the gas-phase dissociative electron attachment e⁻ + SiClBr2 → SiClBr⁻ + Br
functional: B2GP-PLYP-D3(BJ)//ωB97X-D3(BJ)
remark: not checked against measurements
thermodynamic threshold energy at 0 K: 0.88 eV

the gas-phase dissociative electron attachment e⁻ + ZrMe(OMe) → ZrMe + OCH3⁻
functional: ωB97M-V//ωB97X-D3(BJ)
remark: not checked against measurements; a ground state's spin is unsure
thermodynamic threshold energy at 0 K: 3.41 eV

gas-phase ion-pair formation e⁻ + MnCp2 → MnCp⁺ + Cp⁻ + e⁻
functional: PBE0-D3(BJ)//ωB97X-D3(BJ)
remark: not checked against measurements; a ground state's spin is unsure
thermodynamic threshold energy at 0 K: 7.49 eV

gas-phase dissociative electron attachment e⁻ + ZnMeEt → ZnMe⁻ + C2H5
functional: B2GP-PLYP-D3(BJ)//ωB97X-D3(BJ)
remark: not checked against measurements
thermodynamic threshold energy at 0 K: 2.05 eV

the gas-phase ion-pair formation e⁻ + SnCl2Br2 → SnCl2Br⁺ + Br⁻ + e⁻
functional: B2GP-PLYP-D3(BJ)//ωB97X-D3(BJ)
remark: not checked against measurements
thermodynamic threshold energy at 0 K: 8.26 eV

gas-phase dissociative ionization e⁻ + NHiPr → MeCH=NH⁺ + CH3 + 2 e⁻, parent molecule: isopropylaminyl radical
functional: B2GP-PLYP-D3(BJ)//ωB97X-D3(BJ)
remark: not checked against measurements
thermodynamic threshold energy at 0 K: 10.03 eV

gas-phase ion-pair formation e⁻ + SH(NEtMe) → S(NEtMe)⁺ + H⁻ + e⁻
functional: r2SCAN-D4//ωB97X-D3(BJ)
remark: not checked against measurements
thermodynamic threshold energy at 0 K: 9.72 eV

gas-phase reaction e + TaCl5(OH2) → H2O⁺ + TaCl5 + 2e
functional: r2SCAN-D4//ωB97X-D3(BJ)
remark: not checked against measurements
thermodynamic threshold energy at 0 K: 13.07 eV

gas-phase reaction e + AgCl(NH3) → Ag(NH3) + Cl⁺ + 2e
functional: ωB97M-V//ωB97X-D3(BJ)
remark: not checked against measurements
thermodynamic threshold energy at 0 K: 17.27 eV

the gas-phase dissociative electron attachment e⁻ + PH2(iPr) → PH2⁻ + iPr
functional: PBE0-D3(BJ)//ωB97X-D3(BJ)
remark: not checked against measurements
thermodynamic threshold energy at 0 K: 1.56 eV

gas-phase ion-pair formation e⁻ + Ga(NEt2) → Ga⁻ + NEt2⁺ (rearranged) + e⁻
functional: PBE0-D3(BJ)//ωB97X-D3(BJ)
remark: not checked against measurements; an atom's spin-orbit lowering may be too small
thermodynamic threshold energy at 0 K: 7.82 eV

the gas-phase ion-pair formation e⁻ + Si(SH)4 → Si(SH)3⁺ + SH⁻ + e⁻
functional: CCSD(T)//ωB97X-D3(BJ)
remark: not checked against measurements
thermodynamic threshold energy at 0 K: 8.11 eV

Br⁻ production by DEA to gas-phase TaCl3Br2 with TaCl3Br as the neutral fragment
functional: r2SCAN-D4//ωB97X-D3(BJ)
remark: not checked against measurements
thermodynamic threshold energy at 0 K: -0.24 eV

gas-phase ionizing electron–HNiPr2 collision yielding H + (CH3)2CHNHCH(CH2)CH3⁺ + 2e with the ion in a rearranged structure, parent molecule: diisopropylamine
functional: r2SCAN-D4//ωB97X-D3(BJ)
thermodynamic threshold energy at 0 K: 8.47 eV

SiOF⁻ formation by electron attachment to gas-phase SiOFBr with loss of a neutral bromine atom
functional: B2GP-PLYP-D3(BJ)//ωB97X-D3(BJ)
remark: not checked against measurements
thermodynamic threshold energy at 0 K: 0.77 eV

the gas-phase dissociative ionization e⁻ + AlH(OH)2 → Al(OH)2 + H⁺ + 2 e⁻
functional: B2GP-PLYP-D3(BJ)//ωB97X-D3(BJ)
remark: not checked against measurements
thermodynamic threshold energy at 0 K: 17.16 eV

gas-phase ion-pair formation e⁻ + AlH2(NMe2) → AlH(NMe2)⁺ + H⁻ + e⁻
functional: B2GP-PLYP-D3(BJ)//ωB97X-D3(BJ)
remark: not checked against measurements
thermodynamic threshold energy at 0 K: 9.67 eV

gas-phase ion-pair formation e⁻ + Zn(Me-amd) → Zn⁺ + Me-amd⁻ + e⁻, Me-amd: N,N'-dimethylacetamidinato
functional: ωB97M-V//ωB97X-D3(BJ)
remark: not checked against measurements
thermodynamic threshold energy at 0 K: 8.87 eV

gas-phase dissociative electron attachment e⁻ + Mo(allyl) → Mo⁻ + allyl
functional: PBE0-D3(BJ)//ωB97X-D3(BJ)
remark: not checked against measurements
thermodynamic threshold energy at 0 K: 1.37 eV

gas-phase ion-pair formation e⁻ + Ni(CO)2(thf) → Ni(CO)2⁻ + THF⁺ + e⁻, thf: tetrahydrofuran
functional: B2GP-PLYP-D3(BJ)//ωB97X-D3(BJ)
remark: not checked against measurements; the double hybrid and the other functionals disagree; spin-contaminated
thermodynamic threshold energy at 0 K: 11.75 eV

the gas-phase ion-pair formation e⁻ + NbFCl2 → NbFCl⁺ + Cl⁻ + e⁻
functional: PBE0-D3(BJ)//ωB97X-D3(BJ)
remark: not checked against measurements
thermodynamic threshold energy at 0 K: 8.97 eV

OH⁻ + TaO2 fragmentation channel in DEA to gaseous TaO2(OH)
functional: CCSD(T)//ωB97X-D3(BJ)
remark: not checked against measurements
thermodynamic threshold energy at 0 K: 3.14 eV

the gas-phase ion-pair formation e⁻ + CoCl(CO)2 → CoCl(CO)⁻ + CO⁺ + e⁻
functional: B2GP-PLYP-D3(BJ)//ωB97X-D3(BJ)
remark: not checked against measurements
thermodynamic threshold energy at 0 K: 13.71 eV

gas-phase dissociative electron attachment e⁻ + Co(OMe)2 → Co(OMe)⁻ + OCH3
functional: ωB97M-V//ωB97X-D3(BJ)
remark: not checked against measurements
thermodynamic threshold energy at 0 K: 2.63 eV